We ran SCAN on Al3MgSr (I-4m2, no. 119) and found that its DOS within ~0.4 eV of EF is 0.279 states/eV per atom.
When lithium substituting for copper (LiCu) in MnCu6O8 (I4/mmm, no. 139) (1/12 substitution) is calculated with r2SCAN+rVV10 (remark: doubtful: the run may have ended in a false, metastable or unconverged electronic or spin state), the DOS within ~0.4 eV of EF is 0.334 states/eV per atom, the spin polarization near the Fermi level is 15.67 % and the total spin moment per cell is 10.43 μB.
We ran DFT-HSE06 on iodine substituting for tellurium (ITe) (site 4 of 6) in Ge3Bi2Te6 (Cm, no. 8) (1/18 substitution) and found that its DOS within ~0.4 eV of EF is 0.244 states/eV per atom.
We ran DFT-HSE06 on a neutral Mn-on-Sn antisite in Zr6MnSn2 (P-62m) (27-atom cell) (remark: doubtful: the cells may be in different spin or electronic states, so their differences needn't come from the stated change) and found that its DOS within ~0.4 eV of EF is 0.710 states/eV per atom, its spin polarization near the Fermi level is 5.62 % and its total spin moment per cell is 9.208 μB.
We ran OFR2 on In4SbTe3 (I4/mmm, no. 139) and found that its DOS within ~0.4 eV of EF is 0.356 states/eV per atom.
We ran DFT-r2SCAN on AuHgNi10 (C2/m, no. 12) and found that its DOS within ~0.4 eV of EF is 1.045 states/eV per atom, its spin polarization near the Fermi level is -68.96 % and its maximum atom-resolved spin moment is 0.758 μB.
When aluminum substituting for boron (AlB) (site 1 of 3) in Nb2B3 (C2/c, no. 15) (1/30 substitution) is calculated with r2SCAN+SOC, the DOS within ~0.4 eV of EF is 0.280 states/eV per atom.
When a neutral Ga-on-Fe antisite (next to 4 Ga and 8 Ni) in Fe3Ni4Ga (I4/mmm) (32-atom cell) is calculated with N12, the DOS within ~0.4 eV of EF is 0.891 states/eV per atom, the spin polarization near the Fermi level is -51.04 %, the total spin moment per cell is 33.76 μB and the maximum atom-resolved spin moment is 2.568 μB.
We ran DFT-PBEsol on Ni9FeZr2 (P4/mmm, no. 123) and found that its DOS within ~0.4 eV of EF is 0.522 states/eV per atom, its spin polarization near the Fermi level is -23.95 % and its maximum atom-resolved spin moment is 3.053 μB.
We ran rSCAN on CsCl-type AlY and found that its DOS within ~0.4 eV of EF is 0.394 states/eV per atom.
We ran DFT-r2SCAN on NbMo2VSe8 (P-6m2, no. 187) (remark: doubtful: the run may have ended in a false, metastable or unconverged electronic or spin state) and found that its DOS within ~0.4 eV of EF is 0.285 states/eV per atom and its spin polarization near the Fermi level is 0.03 %.
When lead substituting for tin (PbSn) in SnZnTi2 (P4/mmm, no. 123) (1/8 substitution) is calculated with DFT-r2SCAN, the DOS within ~0.4 eV of EF is 0.710 states/eV per atom.